Simulation summary

ZnAl2S4 [I-42m] was studied in r2SCAN + SOC, where its r2SCAN gap with the coupling equals 3.46 eV. Experimentally, ZnAl2S4 (layered hexagonal) has a band gap of 4.36 eV. NbHTeS [R3m] was studied in r2SCAN + SOC, where its r2SCAN gap with the coupling equals 1.17 eV. Within r2SCAN + SOC, C20H20Br4I2N4 [P-1] is found to have a r2SCAN gap with the coupling of 2.36 eV. Within r2SCAN + SOC, Sr2MgO2Cl2 [I4/mmm] is found to have a r2SCAN gap with the coupling of 4.34 eV. BeGaAlSe4 [I-4] was studied in r2SCAN + SOC, where its r2SCAN gap with the coupling equals 2.22 eV. Within r2SCAN + SOC, C14H8Br2S2 [C2/c] is found to have a r2SCAN gap with the coupling of 2.98 eV. PbLuCuS3 [Cmcm] was studied in r2SCAN + SOC, where its r2SCAN gap with the coupling equals 1.33 eV. Within r2SCAN + SOC, Rb6H4S [Cmcm] is found to have a r2SCAN gap with the coupling of 2.84 eV.